reaction Al(iPr-amd)* → Al* + iPr-amd* on Al/Cu-terminated η2-CuAl(001) (axes b < c < a), iPr-amd: N,N'-diisopropylacetamidinate by RPBE//rev-vdW-DF2 (remark: this method puts whole depositions too far uphill) => Δ_rE for separately adsorbed species -0.43 eV
a-SiO₂ surface with an areal OH density of 4.1 × 10¹⁴ cm⁻², reaction O-H* + O-SnMe(NMe2)2* → (O)2SnMe(NMe2)* + HNMe2 (later ligand exchange; following O-H* + SnMe(NMe2)3 → O-SnMe(NMe2)2* + HNMe2; the grafted Sn is bonded to one O of the surface), periodic cell with a 1.45 nm² cross section by rev-vdW-DF2//r2SCAN+rVV10 (remark: not checked against measurements; one patch of a glass that a learned potential made) => reaction energy ΔE with the products at infinite separation 0.62 eV, reaction energy to the separated products, at the best site found 0.47 eV, reaction energy to the adsorbed products, before desorption -0.34 eV, desorption energy of the gas-phase product 0.96 eV
the reaction Ni(CH2CHCH2)(CH2CHCH)* → Ni(CH2CHCH2)* + CH2CHCH* on Al-terminated Ni2Al3(10-11) by RPBE//rev-vdW-DF2 (remark: this method puts whole depositions too far uphill) => Δ_rE for separately adsorbed species -0.16 eV
β-Si3N4(0001) with 6.0 NH2 and 6.0 NH per nm², reaction N-AlEt2* + NH3 + NH3 → N-AlEt(NH2)* + C2H6 + NH3 (co-reactant's ligand exchange; following N-H* + AlEt3 → N-AlEt2* + C2H6; the grafted Al is bonded to one N and two NH2 of the surface), 1.50 nm² cell by HSE06-D3(BJ)//r2SCAN+rVV10 with a ωB97M-V cluster correction (remark: not checked against measurements) => reaction energy from separated reactants to separated products -0.53 eV, E(adsorbed products before desorption) − E(separated reactants) -1.06 eV, E_des, both gas-phase products 0.53 eV
hydrogen transfer from cyclo[CH(SiH₃)CHCHCHCH]* to the mixed Mo–Si-terminated tetragonal MoSi₂(110) surface, giving cyclo[CH(SiH₂)CHCHCHCH]* + H* by r2SCAN+rVV10//rev-vdW-DF2 (remark: not checked against measurements) => Δ_rE for separately adsorbed species -0.06 eV
loss of one H atom from adsorbed AlH₃Cl to the surface, forming AlH₂Cl* and H*, on Al-terminated NiAl(100) by RPBE//rev-vdW-DF2 (remark: this method puts whole depositions too far uphill) => Δ_rE for separately adsorbed species -0.02 eV
otherwise clean InSb(110), reaction H* + H* → H2(g) (recombinative desorption) at two bonded surface atoms (In-H and Sb-H), 1.80 nm² cell by RPBE//r2SCAN+rVV10 (remark: not checked against measurements) => reaction energy with products at infinite separation -0.58 eV, reaction energy to the adsorbed products, before desorption -0.54 eV, desorption energy of the gaseous product -0.04 eV
reaction Hf(CH3)(NH3)Cp2* → Hf(CH3)Cp2* + NH3* on Hf/N-terminated HfN(100) by rev-vdW-DF2 (remark: this method puts whole depositions too far uphill) => Δ_rE for separately adsorbed species -1.29 eV
CHN(CH)CH₂CHN* → CHN(CH)CHCHN* + H* on Co/Si-terminated CoSi₂(110) by rev-vdW-DF2 (remark: not checked against measurements) => Δ_rE for separately adsorbed species 0.04 eV
Si₄O₅N₂ with an amorphous structure, reaction Si-O + HCl → Si-Cl + H-O of one molecule with one Si-O bond, minimum from a search over such bonds by rev-vdW-DF2 on r2SCAN+rVV10 geometries (remark: the same calculation in r2SCAN+rVV10 missed its lab check on reaction energies; a learned potential made the glass) => energy of reaction from the separated gas molecule and glass, negative when energetically favored -0.48 eV
ScF₃(100) (5-fold-coordinated site), ligand transfer F* + AlCl(CH3)2 → CH3* + AlFCl(CH3), which hands CH3 to a top Sc atom (originally bonded to 5 F; already with 2 CH3 in place of as many F), lateral cell area of 1.62 nm² by ωB97M-V//r2SCAN+rVV10 (remark: not checked against measurements; other bonds change too) => energy of reaction from the isolated reactants to the adsorbed products, without desorption 0.22 eV
La₂Si₂O₇ with an amorphous structure, reaction La-O + CH3OH → La-OCH3 + H-O of one molecule with one La-O bond, attack at La 6-fold coordinated by O, leaving O 3-fold coordinated by La at 127° and 138° to the reacting bond, one 2.16 Å bond chosen for low TS and product energies by PBE0-D3(BJ) on r2SCAN+rVV10 geometries (remark: the same calculation in r2SCAN+rVV10 missed its lab check on reaction energies; a learned potential made the glass; other bonds change too; the search is unsure in glasses with a metal; the attacked bond doesn't fully break) => energy of reaction from the separated gas molecule and glass, negative when energetically favored -1.03 eV
Si(100)-(2×1), with one Br on each dimer atom, etch step (*Si)2SiBr2 + Cl(g) → (*Si)SiBr2Cl + *Si• (Cl• breaking the Si-Si back bond; once the site has reacted with 1 Br2), 1.18 nm² cell by HSE06-D3(BJ)//r2SCAN+rVV10 with a ωB97M-V cluster correction (remark: not checked against measurements; includes the strain of a crowded layer; one ligand starts as a bridge to another atom; other bonds change too; without the halogen atom's spin-orbit coupling) => energy of the product relative to the separated reactants -2.25 eV
reaction Ti(Cp)* + H* → Ti* + CpH* on Si/Ti-terminated Ti5Si3(0001) by r2SCAN+rVV10//rev-vdW-DF2 (remark: this method puts whole depositions too far uphill; run without spin, with rev-vdW-DF2's change with spin added; the program warned about an electronic state) => Δ_rE for separately adsorbed species 2.07 eV
CuI* → Cu* + I* on Al-terminated θ-CuAl₂(001) with 15.7 Al/nm² preadsorbed, simulation cell of 1.46 nm² in the surface plane by RPBE//rev-vdW-DF2 (remark: this method puts whole depositions too far uphill; the surface itself rearranges; it may split as it lands; an adsorbed state may be short-lived) => Δ_rE for separately adsorbed species -0.17 eV
Hf₂Si₂O₅N₂ with an amorphous structure, reaction Hf-O + NH3 → Hf-NH2 + H-O of one molecule with one Hf-O bond, 3 typical bonds, averaged by r2SCAN on r2SCAN+rVV10 geometries (remark: the same calculation in r2SCAN+rVV10 missed its lab check on reaction energies; a learned potential made the glass; the search is unsure in glasses with a metal; at some sites the attacked bond doesn't fully break) => energy of reaction from the separated gas molecule and glass, negative when energetically favored 1.44 eV
CH₃OH* + O* → CH₃O* + OH* over Mo(110) at an O precoverage of 10.7 per nm², simulation cell of 1.12 nm² in the surface plane by rev-vdW-DF2 (remark: not checked against measurements; the layer rearranges into a lower form than its reference; the layer has a lower arrangement that the search missed) => Δ_rE for separately adsorbed species -0.77 eV
dissociation of adsorbed SiH₃Cl into adsorbed SiH₃ and Cl on CH₂CHCH₂-precovered Co/Si-terminated CoSi(100) (3.4 CH₂CHCH₂/nm²), simulation cell of 1.17 nm² in the surface plane by rev-vdW-DF2 (remark: not checked against measurements; the layer rearranges into a higher form than its reference, and a lower one may exist; it may split as it lands) => Δ_rE for separately adsorbed species -0.27 eV
reaction Ta((CH3)3CN)(HN(CH3)2)(N(CH3)2)N* → Ta((CH3)3CN)(N(CH3)2)N* + HN(CH3)2* on N-terminated ε-TaN(10-11) by optB88-vdW//rev-vdW-DF2 (remark: this method puts whole depositions too far uphill) => Δ_rE for separately adsorbed species -0.78 eV
reaction TiF2* → TiF* + F* on Al-terminated γ-TiAl(110) precovered with 17.5 Al per nm², simulation cell of 1.37 nm² in the surface plane by r2SCAN+rVV10//rev-vdW-DF2 (remark: this method puts whole depositions too far uphill; the slab's lower magnetic state isn't used) => Δ_rE for separately adsorbed species 0.10 eV
transformation of surface-bound Cp into surface-bound CHCHCHCHCH on Ir(100) by rev-vdW-DF2 (remark: not checked against measurements) => Δ_rE for separately adsorbed species 0.34 eV
dissociation of adsorbed CoCl₂ into adsorbed CoCl and Cl on C₂H₅-precovered Al/Co-terminated CoAl(110) (5.5 C₂H₅/nm²), simulation cell of 0.91 nm² in the surface plane by RPBE//rev-vdW-DF2 (remark: this method puts whole depositions too far uphill; the layer rearranges into a higher form than its reference, and a lower one may exist; the program warned about an electronic state; the search may have missed a lower arrangement of the layer) => Δ_rE for separately adsorbed species -0.99 eV
amorphous La2O3, reaction La-O + H2 → La-H + H-O of one molecule with one La-O bond, at one 2.41 Å bond picked as typical, with the attacked La bonded to 7 O, and the leaving O to 3 La at angles of 104° and 122° to the bond by PBE0-D3(BJ) on r2SCAN+rVV10 geometries (remark: the same calculation in r2SCAN+rVV10 missed its lab check on reaction energies; a learned potential made the glass; other bonds change too; the search is unsure in glasses with a metal; the attacked bond doesn't fully break; includes a lasting rearrangement of the glass; the product is barely a minimum) => energy of reaction from the separated gas molecule and glass, negative when energetically favored 0.80 eV
O₂(ad) → 2 O(ad) on the MeCp-precovered Rh(111) surface, 1.9 MeCp per nm², simulation cell of 1.57 nm² in the surface plane by rev-vdW-DF2 (remark: not checked against measurements) => Δ_rE for separately adsorbed species -2.52 eV
surface step Al(acac)(CH₃)₂* → Al(CH₃)₂* + acac* on the ruthenium (10-11) surface, acac: acetylacetonate by r2SCAN+rVV10//rev-vdW-DF2 (remark: this method puts whole depositions too far uphill) => Δ_rE for separately adsorbed species 0.60 eV
the reaction SiH3Cl* → SiH2Cl* + H* on Si-terminated C54-TiSi2(111) precovered with 4.4 CH3CH(CH3)O per nm², 1.36 nm² cell by RPBE//rev-vdW-DF2 (remark: not checked against measurements; the surface itself rearranges; the layer rearranges into a lower form than its reference; an adsorbed state may be short-lived; the layer rearranges into a higher form than its reference, and a lower one may exist; the layer has a lower arrangement that the search missed; the search may have missed a lower arrangement of the layer) => Δ_rE for separately adsorbed species 1.46 eV
surface reaction NH₃_ad → NH₂_ad + H_ad on Si-terminated TaSi₂(10-12) in the presence of 7.9 coadsorbed N per nm², simulation cell of 1.53 nm² in the surface plane by RPBE//rev-vdW-DF2 (remark: not checked against measurements; the surface itself rearranges; the search may have missed a lower arrangement of the layer; may include a further rebuilding of the surface) => Δ_rE for separately adsorbed species -0.83 eV
reaction Zr(CH3CH(CH2)CH3)CpCl2* → Zr(CH3C(CH2)CH3)CpCl2* + H* on Al-terminated D023-ZrAl3(110) by RPBE//rev-vdW-DF2 (remark: this method puts whole depositions too far uphill; a bond is so stretched that an adsorbate may be little more than its pieces) => Δ_rE for separately adsorbed species 0.45 eV
Si₂₈B₆P₄O₇₅ glass (a borophosphosilicate with Si, B and P in the atomic proportions 14:3:2), reaction Si-O + HBr → Si-Br + H-O of one molecule with one Si-O bond, local geometry of one 1.62 Å bond selected for an energetically low transition state: target Si linked to 4 O, outgoing O to 1 B and 1 Si at 123° relative to the reacting bond by r2SCAN on r2SCAN+rVV10 geometries (remark: the same calculation in r2SCAN+rVV10 missed its lab check on reaction energies; the glass is a bond-switching model; other bonds change too) => energy of reaction from the separated gas molecule and glass, negative when energetically favored 0.89 eV
clean (110) surface of IrO₂, etch step *Ir + *OH + HCl(g) → *Ir-Cl + H2O(g) (HCl turning OH into H2O; once the site has reacted with 1 HCl), lateral cell area of 1.20 nm² by rev-vdW-DF2//r2SCAN+rVV10 (remark: not checked against measurements; other bonds change too) => reaction energy from the separated reactants to the separated products, at the best site found -0.22 eV
dimer-reconstructed Ge(100)-(2×1) surface with each dimer atom capped by one H, etch step (*Ge)GeF3 + F(g) → *Ge• + GeF4(g) (F• breaking the last Ge-Ge back bond; once the site has reacted with 2 HF), lateral cell area of 1.28 nm² by HSE06-D3(BJ)//r2SCAN+rVV10 (remark: not checked against measurements) => reaction energy from the separated reactants to the separated products -2.41 eV
Ti(0001) with a terrace I coverage of 0.8 nm⁻², etch step *TiI3 + *I → TiI4(g) (the Ti is an adatom, and takes I from the terrace), lateral cell area of 1.19 nm² by r2SCAN+rVV10 (remark: not checked against measurements; r2SCAN+rVV10's magnetism here may be an artefact) => ΔE_rxn (to separated products) 6.74 eV, reaction energy to the adsorbed products, before desorption 0.35 eV, product desorption energy 6.38 eV